otherwise Br-terminated Si(001)-(2×1), reaction SiH4(g) → SiH3* + H* (dissociative adsorption) at the two atoms of one dimer (bare Si and bare Si), 2.36 nm² cell by HSE06-D3(BJ)//r2SCAN+rVV10 with a ωB97M-V cluster correction (remark: not checked against measurements) => adsorption energy prior to reaction, negative for binding -0.64 eV, ΔE_rxn from the separated reactants to the product -2.42 eV
amorphous Ga-Zn-O with Ga:Zn = 1:5, Zn atom (bonded to 4 O; to 5 O without the defect; 3.46 Å from the defect) at an O vacancy (charge 0; the missing O was bonded to 4 Zn; nearest metals Zn at 1.4 Å, Zn at 1.9 Å, Zn at 1.9 Å, Ga at 3.3 Å and Zn at 3.5 Å) by LAK on r2SCAN geometries (remark: such values missed their lab check; a learned potential made the glass) => QCC C_Q for Zn-67 21.6 MHz
Sr-doped polar orthorhombic HfO₂ (Pca2₁) with Sr on 3.12% of cation sites and charge-compensating vacancies on 1.56% of O sites, clamped to the polar phase's (111) plane at -3% biaxial strain, in its own lowest orientation, one quasi-random Hf31SrO63 cell by HSE06 on r2SCAN+rVV10 geometries (remark: not checked against measurements) => computed electronic band gap (counting any defect levels) 5.3 eV
pseudomorphic cobalt on a bare WC (0001) surface terminated by tungsten, 3 monolayers by r2SCAN+rVV10 => work function (WF) 4.16 eV, nearest-neighbour distance between first-layer atoms and substrate W atoms 2.63 angstrom, atoms-in-molecules (AIM) charge per atom of the first layer -0.15 e, size of the outermost atomic layer's Hirshfeld spin moment, per atom 2.15 μ_B, surface d-band center vs. E_F, top layer -1.94 eV
amorphous In-Ga-O with In:Ga = 3:1, O atom (neighbours In at 2.11 Å (which has 5 O), In at 2.16 Å (5 O), In at 2.25 Å (5 O), In at 2.37 Å (5 O); 2.83 Å from the defect) at an O vacancy holding one H (charge +1; as H on metal; the missing O was bonded to 4 In; nearest metals In at 2.1 Å, In at 2.2 Å, In at 2.3 Å, In at 3.0 Å and Ga at 3.3 Å) by LAK ΔSCF on r2SCAN geometries (remark: not checked against measurements; a learned potential made the glass; without the cell's charged background, about 0.2 eV higher per unit of positive charge) => ΔBE(O 1s) relative to the O mean in the defect-free film 0.03 eV
amorphous InGaZnO₄ with 6.9×10¹⁴ OH/cm², reaction O-Ti(OiPr)3* + H2O → O-Ti(OH)(OiPr)2* + iPrOH (co-reactant's ligand exchange; following O-H* + Ti(OiPr)4 → O-Ti(OiPr)3* + iPrOH; the grafted Ti is bonded to one O and one OH of the surface), 1.16 nm² cell by HSE06-D3(BJ)//r2SCAN+rVV10 (remark: r2SCAN+rVV10 missed its lab check on barriers; one patch of a glass that a learned potential made) => activation barrier from the adsorbed state 0.98 eV, ΔE_TS with reactants at infinite separation as reference 0.02 eV, reverse activation energy from the adsorbed products 0.51 eV, overall energy barrier including desorption (largest rise from any state to a later one) 1.06 eV
zinc-blende aluminum antimonide, vacant Sb lattice site, charge +3 by HSE (remark: its small supercell probably lowers the symmetry; a lower structure may have been missed; this charge state may not be the stable one) => radial distance r from the vacancy site to each of the 4 nearest Al atoms 3.27 angstrom
individual In atom on a free-standing 1H-MoTe₂ membrane with a single-atom Mo vacancy by rev-vdW-DF2 on r2SCAN+rVV10 geometries (remark: the same calculation in r2SCAN+rVV10 missed its lab check) => E_ads at the most favorable site, referenced to the isolated atom, positive for binding 3.06 eV, saddle-point energy for permeation relative to the free atom -1.72 eV, relative energy of the deepest site (zero: adatom on pristine sheet) -1.90 eV, transition-state energy of through-layer migration, adatom on the pristine layer as reference -0.56 eV
gas-phase dissociative ionization e⁻ + WMe5 → WMe4⁺ + CH3 + 2 e⁻ by PBE0-D3(BJ)//ωB97X-D3(BJ) (remark: not checked against measurements) => reaction threshold energy from thermochemistry at 0 K 8.20 eV
bond scission of adsorbed CH₃CH₂CH that gives CH₃CH₂C* and H* on nickel (111) by harmonic transition-state theory on RPBE//rev-vdW-DF2 (remark: the saddle is mainly another motion than the bond's breaking) => log10 of the forward rate constant in s⁻¹ at 200 °C 11.9, log10 of the forward rate constant in s⁻¹ at 300 °C 12.0, log10 of the forward rate constant in s⁻¹ at 400 °C 12.2, log10 k_b (s⁻¹ per site, unit coverages) at 300 °C 6.7
gaseous SnI, name: tin monoiodide by ωB97M-V without VV10//ωB97X-D3(BJ) => net dipole moment 2.17 D
hexagonal Al1 N1 Ti2 [P6₃/mmc, #194], averaged over orientations, single crystal with fully diffuse surfaces by PBEsol + a Boltzmann size-effect model (remark: not checked against measurements; its bulk resistivity comes from a calculation that missed its lab check) => electrical resistivity at T = 295 K for a square cross-section interconnect line with 5 nm width 46.7 μΩ cm, electrical resistivity at T = 295 K for a square cross-section interconnect line with 10 nm width 32.0 μΩ cm, electrical resistivity at T = 295 K for a square cross-section interconnect line with 20 nm width 24.7 μΩ cm, electrical resistivity at T = 295 K for a square cross-section interconnect line with 50 nm width 20.5 μΩ cm
rock-salt MgO supercell with 4 of its 16 Mg atoms replaced by Be, one quasi-random cell, (111) film at +2% biaxial strain, space group P1, pseudocubic axes a ≤ b ≤ c, single domain at 0 K and fixed strain by r2SCAN+rVV10 with PBEsol's Born charges and ε∞ (remark: this method missed its lab check; for one orientation of the dopants; r2SCAN+rVV10 misses the rise in permittivity seen in real (Be,Mg)O films) => lowest principal static dielectric constant 9.27, intermediate principal value of the static permittivity tensor 9.82, largest eigenvalue of the static dielectric tensor 11.4
tetragonal CuAl₂ (copper dialuminide) [I4/mcm, #140], suspended (100)-oriented film, 1.1 nm in thickness,, 11 atomic layers, both faces Al-terminated and cut 1.09 Å above the next Al layer by PBEsol on rescaled r2SCAN geometries (remark: this method missed its lab check on elements' work functions) => WF 4.46 eV
the aqueous cleavage of the Sn-O bond of Sn(OH)3-OSn(OH)3 (a cluster model of SnO2) by water, 4 further explicit waters, in pure water, hydrolysis by ωB97M-V/C-PCM//B3LYP-D4 (remark: this method missed its lab check; the metal has fewer neighbors than in many solids, so may react far more easily than its film; the metal may hold too few waters; ωB97M-V's barriers on metals are below measured ones; forms with a further bridge, which can be much lower, were left out) => ΔG‡ at 25 °C (maximum rise in G from the reactants or any prior minimum) 44.4 kJ mol⁻¹, log10 of the per-bond transition state theory rate in s⁻¹ at 25 °C in pure H2O 5.0
amorphous mixed oxide of indium, gallium and zinc in the atomic proportions 4:1:1, O atom (bonded to 4 In; 2.78 Å from the defect) at an O vacancy holding one H (charge -1; as H on metal; the missing O was bonded to 3 In and 1 Ga; nearest metals In at 2.2 Å, In at 2.2 Å, Ga at 2.6 Å, In at 2.9 Å and In at 3.0 Å) by LAK on r2SCAN geometries (remark: such values missed their lab check; a learned potential made the glass; metals trap two of the electrons, and in HSE06 such forms are almost never as stable as charge +1; includes a lasting rearrangement of the glass) => oxygen-17 quadrupolar coupling C_Q 2.39 MHz